Simulation summary

PET-MAD-S 1.6 (machine-learned potential) gives Br substituting for Se in a sheet of Pd2Te2SeS (1 in 4) (remark: doubtful: it includes the strain energy of another functional's geometry) a substitution energy of -0.1 eV.
v2-sregTM predicts that a neutral Mg antisite on the In site (8-fold site) in Mg2RhIn3 (Pmma) (calculated in a cell of 24 atoms) has a density of states within about 0.4 eV of the Fermi level of 0.384 states/eV per atom.